Simulation summary

CdPbTe2 in R-3m, #166; DFT-LDA; mean atomic volume: 29 Å³/atom